We ran r2SCAN+rVV10 on a (11-22) slab of yttrium germanide Y₅Ge₃ [P6₃/mcm] and found that its surface energy is 1.39 J/m2. When Lu₄Ni₃Si₂PI [P-6m2] is calculated with r2SCAN meta-GGA, the bulk modulus is 84 GPa. When Cu₂MgSiSe₄ [I-42m] is calculated with r2SCAN+rVV10, the magnetic moment is 0.00 μB/atom. We ran r2SCAN meta-GGA on Na₂Sr₂CaSnO₆ [Fddd] and found that its volume is 14.0 Å³/atom. We ran r2SCAN meta-GGA on a (10-11) slab of NdHoB₂N₄ [R32] and found that its surface energy is 1.51 J/m2. When CsNaLiSb [Pmn21] is calculated with r2SCAN+rVV10, the density is 3.40 g/cm³, the energy above competing phases is 37 meV/atom and the cohesive energy is 2.18 eV/atom. We ran r2SCAN+rVV10 on a (21-31) slab of Th-Bi compound Th₅Bi₃ [P6₃/mcm] and found that its surface energy is 1.14 J/m2. When Mg7Zn3Ni5O15 [I4mm] is calculated with HSE06 hybrid DFT, the magnetic moment is 0.00 μB/atom. We ran r2SCAN meta-GGA on the Ni-Pt compound Ni₅Pt₃ [Immm] and found that its formation energy is -0.10 eV/atom. We ran r2SCAN meta-GGA on a (01-12) slab of lutetium indium zirconium nitride Lu₂₇In₇ZrN₃₅ [P3] and found that its surface energy is 1.96 J/m2. We ran r2SCANh on RaCd26S27 [Fm-3m] and found that its calculated band gap is 1.60 eV. We ran r2SCAN meta-GGA on Tl₂HgSiS₄ [I-42m] and found that its density is 6.36 g/cm³, its energy above competing phases is 34 meV/atom and its cohesive energy is 3.18 eV/atom. When KLiBa₇Al₁₂O₂₄Te [R3m] is calculated with r2SCAN meta-GGA, the volume is 19.6 Å³/atom. When Cd₁₆Ge₁₅As₃₂Te [P-4] is calculated with HSEsol, the density is 5.60 g/cm³ and the energy above competing phases is 47 meV/atom. When the zinc molybdenum oxide Zn₃Mo₂O₉ [P2₁/m] is calculated with HSE06 hybrid DFT, the calculated band gap is 4.50 eV. When cristobalite-type PON [I2₁2₁2₁] is calculated with r2SCAN meta-GGA, the electronic permittivity by r2SCAN is 3.08.